Calculated properties

CuAl2 [I4/mcm], silicon atoms randomly occupying aluminum lattice sites, 18% of Al sites, equivalent to 11.9 per 100 total lattice sites, no thermal vibrations, isotropic average by LDA + Kubo-Greenwood on PBEsol geometries → ρ_res 12.2 μΩ-cm, specific residual resistivity of the defects ρ0/c 1.0 μΩ cm per % of sites
amorphous In-Ga oxide (In:Ga = 1:5), Ga atom (bonded to 3 O and 1 H; to 4 O without the defect; 1.68 Å from the defect) at an O vacancy holding two H (charge 0; as two H on metals; the missing O was bonded to 3 Ga; nearest metals Ga at 1.9 Å, Ga at 2.0 Å, Ga at 2.1 Å, Ga at 3.7 Å and Ga at 3.9 Å) by r²SCAN (remark: not checked against measurements; a learned potential made the glass; with the core hole its sign may differ) → Ga 1s BE shift (initial state only) vs. mean Ga BE of the defect-free film 0.73 eV, initial-state gallium 1s core-electron binding energy minus that of the same atom without the defect 0.35 eV
the gas-phase reaction CuF → Cu + F by CCSD(T)//PBE0-D3(BJ) (remark: a large T1 diagnostic; the program warned about an electronic state) → molar reaction enthalpy at 298 K 408.7 kJ/mol
amorphous Si40C44H60 (SiC:H, [H] = 42 at.%), reaction Si-C + HBr → Si-Br + H-C of one molecule with one Si-C bond, at one 1.88 Å bond picked as typical, with the attacked Si bonded to 3 C and 1 Si, and the leaving C to 2 H and 2 Si at angles of 101°, 113° and 116° to the bond by rev-vdW-DF2 on r²SCAN+rVV10 geometries (remark: barely checked against measurements; the glass is a bond-switching model; other bonds change too; probably about 0.2 eV too low, to judge by coupled cluster on molecules; a higher saddle may lie on the way) → reaction barrier measured from the free molecule and the empty glass 2.05 eV, barrier height from the molecule's lowest-energy configuration adjacent to the bond 0.41 eV
bilayer of a-Al2O3 on top of a-In3GaZn2O8, O atom (bonded to 1 H at 0.97 Å, 1 Al at 2.08 Å, 1 Zn at 2.08 Å and 1 Ga at 2.12 Å; bonded to the added H; 0.6 Å into the amorphous In3GaZn2O8 from the interface) at Ti on In's site with added H (charge +2; 1.9 Å into the amorphous In3GaZn2O8 from the interface) in a stack by HSE06 ΔSCF (remark: atoms' shifts narrowly missed their lab check; one small model of the interface) → O 1s core-level shift relative to the same atom in the defect-free structure 2.39 eV
amorphous oxide of In and Zn in the atomic ratio 2:1, Zn atom (neighbours O at 1.87, 1.98, 2.08 and 2.11 Å; nearest metal Zn at 2.71 Å), pristine, quenched model 6 by r²SCAN (remark: not checked against measurements; a learned potential made the glass) → Zn 1s BE shift (initial state only) vs. mean Zn BE of the defect-free film 0.25 eV
first transition state in the aqueous cleavage of the Sn-O bond of Sn(OH)3-OSn(OH)3 (a cluster model of SnO2) by HO2⁻ (keeping its O-O bond), 3 further explicit waters, etchant at 1 mol/L, a path on which the metal first binds the new group; at this point: Sn-O forms by B3LYP-D4/C-PCM → attack angle relative to the bond to the leaving group 78 deg
Si3N4 on the polar faces of GaN, N atom (bonded to 1 N at 1.61 Å and 3 Si at 1.74 to 1.99 Å; 1.6 Å from the defect's centre; 4.7 Å into the amorphous Si3N4 from the interface at the Ga face (0001) of GaN) at an N dangling bond (backed by two Si) (charge +1; 3.6 Å into the amorphous Si3N4 from the interface at the Ga face (0001) of GaN) in a stack by HSE06 ΔSCF (remark: atoms' shifts narrowly missed their lab check; one small model of the interface; includes this model's interface dipole) → N 1s XPS peak shift towards higher binding energy from the mean peak position inside defect-free GaN 2.98 eV
amorphous Ga-Zn oxide (Ga:Zn = 2:1), Ga atom (bonded to 4 O; 3.67 Å from the defect) at interstitial H (charge -1; as H on metal; nearest metals Ga at 1.6 Å, Zn at 1.9 Å, Ga at 3.0 Å, Ga at 3.3 Å and Ga at 3.6 Å) by HSE06 on r²SCAN geometries (remark: such values missed their lab check; a learned potential made the glass; usually not the lowest form at this charge; includes a lasting rearrangement of the glass; the sign means little, as η is near 1) → C_Q (e²qQ/h) of ⁷¹Ga 12.5 MHz
wurtzite ZnO [P63mc], Ag on Zn's site next to Al on Zn's site, charge +1, C1 symmetry, local vibrational mode: the highest of 8, mainly a stretch of O-Al by RPBE at r²SCAN's lattice (remark: its lab check passed, but had no case like this) → harmonic wavenumber ν̃ 747 cm^-1
NbSi2 [P6222], Ta solute, chemical potentials bounded by the elemental phases or spontaneous vacancy formation, competing compounds not considered by r²SCAN (remark: this method missed its lab check; this route is in doubt) → Nb-rich equilibrium activation enthalpy of diffusion via V_Nb, with its most stable site as the zero of energy 9.01 eV, activation energy for Nb-vacancy-mediated diffusion at equilibrium under Si-rich conditions, referenced to the most stable site 7.41 eV
otherwise H-covered diamond(110), reaction H(g) + SiH3* → SiH2* + H2(g) (abstraction by a radical) at a surface C atom, a neighbouring C bears H, 1.07 nm² cell by HSE06-D3(BJ)//r²SCAN+rVV10 (remark: not checked against measurements) → adsorption energy of the reactant before it reacts (negative values mean binding) 0.00 eV, reaction energy after desorption of the gaseous product, relative to the separated reactants -0.77 eV, reaction energy ΔE, separated reactants → adsorbed products (before desorption) -0.84 eV, energy required to desorb the gaseous product 0.07 eV
reaction Ru(EtCp)2* → Ru(cyclo[C(CHCH3)CHCHCHCH])(EtCp)* + H* on Al-terminated RuAl(100) precovered with 14.9 Al per nm², 1.61 nm² surface supercell by RPBE//rev-vdW-DF2 (remark: the barrier may be too high, as the path starts above the reactants' lowest state; the layer is metastable; only an estimate, as no saddle converged; the reactant is unbound in this method, so this means little) → ETS − EIS, with the adsorbed reactant as initial state 1.72 eV
amorphous oxide with a metal composition of In:Ga:Zn = 4:2:3, O atom (bonded to 3 In and 1 Ga; 3.36 Å from the defect) at an O vacancy holding one H (charge -1; as H on metal; the missing O was bonded to 2 In and 2 Zn; nearest metals In at 1.7 Å, In at 2.1 Å, Zn at 2.3 Å, Zn at 2.3 Å and In at 3.2 Å) by r²SCAN (remark: such values missed their lab check; a learned potential made the glass; metals trap two of the electrons, and in HSE06 such forms are almost never as stable as charge +1) → NQCC C_Q for ¹⁷O 2.27 MHz, asymmetry ηQ of the quadrupole coupling tensor 0.47
Si–N bond-breaking reaction of the SiCN model cluster Si(CH3)(OH)2-NHSiH3 with HF and HCl in water, associative route in 1 M pre-associated etchant with 3 extra explicit solvent waters by LC-ωPBE-D3(BJ)/SMD//B3LYP-D4 (remark: this method missed its lab check) → ΔG of the reactant complex vs. separated reactants (25 °C) 0.1 kJ/mol, relative Gibbs energy of TS1 (Si-F bond forming and H transfer, 25 °C, separated reactants taken as zero) 27.8 kJ/mol, ΔG of the adduct intermediate with respect to the separate reactants at 25 °C -7.1 kJ/mol, Gibbs free energy change from the separated reactants to the product complex at 25 °C -73.3 kJ/mol
α-Al2O3, carbon at the oxygen position paired with carbon at the oxygen position, charge +1, spin 1/2, about C1 symmetry, nucleus: Al with 5 O at 1.86 to 1.98 Å and 1 C at 2.04 Å, 2.04 Å from the atom with the most spin by PBEsol on HSE06 geometries (remark: the sign means little, as η is near 1) → quadrupole coupling constant CQ(²⁷Al) 3.52 MHz